Calculated properties

r2SCAN molecular dynamics predicts that the recoil ejection of SiF from the surface of Si0.5Ge0.5(100)-(2×1) with one H on each dimer atom, then H replaced by F at 1.6 per nm² (kick along the outward normal to the group SiF as a whole, which has 1 Si-Si and 2 Si-Ge bonds to the surface and whose Si lies 1.55 Å below the highest atom, 1.22 nm² cell at 0 K, one trajectory after a recoil of 7.872 eV) has a largest force drawing SiF back toward the surface of 4.37 eV/Å, a SiF displacement along the outward normal at peak force of 1.08 angstrom, an outgoing polar angle θ_out of SiF at the point of escape of 49 deg, a translational kinetic energy of SiF parallel to the surface at the moment of escape of 0.46 eV, a kinetic energy of SiF in its center-of-mass frame as it clears the surface of 0.01 eV and a slab kinetic energy as SiF clears the surface of 0.59 eV.